Simulation summary

Calculations on La2PdPt3In2 (P3m1) with r²SCAN yield a ρλ figure of merit along the worst transport axis of 28.9 ×10⁻¹⁶ Ω m².